Simulation summary

When hydrogen interstitial (H_i) in a-InGaZnO<sub>4</sub> quenched at a rate of 270 K/ps (E<sub>F</sub> at CBM, ½H<sub>2</sub> as reference state, 168-atom structure no. 6) is calculated with HSE06 (relaxed in HSE06) (remark: a learned potential made the glass; not checked against measurements), the formation energy at the most stable site (charge +1) is -1.17 eV and the formation energy at the most stable site (charge -1, counting only the hydride at -1) is 0.69 eV.